A surface Co atom (bonded to 7 Si, and to Al of the adsorbate; 0.5 Å below the adsorbate-free surface's top heavy atom) beside reacted AlH3(NMe3) (split into C3H11AlN (on Co and Si) and H (on Co)) on bare CoSi2(111) slab whose topmost trilayer is Si–Co–Si (coverage 0.91 per nm²) was studied in r2SCAN+rVV10 (remark: other products may be lower), where its minimum Co–Si bond length equals 2.23 angstrom, its maximum Co–Si bond length equals 2.39 angstrom and its Co–Al bond length to the adsorbate equals 2.33 angstrom.